Computed values

LaAgSb2 (P4/nmm), neutral B interstitial, 32-atom cell, from the pure elements / PET-MAD-S 1.6 (machine-learned potential) / formation energy 2.76 eV
InHf2Ba3O9 (P-3m1), Sr dopant on a Ba site (site 1 of 2), 1 of 6 replaced / HSE06 (remark: doubtful: it includes the strain energy of another functional's geometry) / substitution energy 0.24 eV
Pd6AuZn (P4/mmm), neutral Pd-on-Au antisite, 32-atom cell / PBEsol+DMFT / largest lasting moment of a d shell in the paramagnet 0.082 μB / largest instantaneous moment of a d shell 0.681 μB
SrGeSe3 (C2/m) / PBEsol / transverse speed of sound in a polycrystal 1.755 km/s / elastic Debye temperature 194.4 K
Y5SiSe4 (I4/m), neutral missing Y atom (next to 5 Se and 1 Si), periodic cell with 30 atoms / PBEsol / density of states within about 0.4 eV of the Fermi level 0.316 states/eV per atom
Pd2NbZr3, (110) film, roughly 10 Å in thickness, a {110} face of the cubic parent, outermost palladium substituted with platinum / MS-B86bl / density of states within about 0.2 eV of the Fermi level 1.147 states/eV per atom
SiSn (P4_322) / PBEsol / volume 26.6 Å³ per atom
Zn3S2Se (P3m1), neutral native S interstitial, periodic cell with 24 atoms / PBEsol / computed widest gap near the Fermi level 1.117 eV / computed gap between filled and empty levels 1.117 eV
LaHCl2 (R3m), neutral missing La atom, periodic cell with 28 atoms / rVV10 / mean outward shift of the defect site's first shell of neighbours -0.689 Å / largest shift of a host atom 2.332 Å
PtRu (R-3m), (10-11) slab, 4.7 Å thick film / HSE12s / density of states within about 0.2 eV of the Fermi level 0.841 states/eV per atom
Cd3Cs3SCl5Br3 (Cm), middle pair / PBEsol / net spin moment of the cell 2 μB / largest spin moment on one atom 0.617 μB / interaction energy of the pair (negative for attraction) -0.023 eV
AlAgS2 (P3m1), As dopant on an Ag site, 1 of 9 replaced / r²SCAN+rVV10 / net spin moment of the cell 2 μB / largest spin moment on one atom 0.482 μB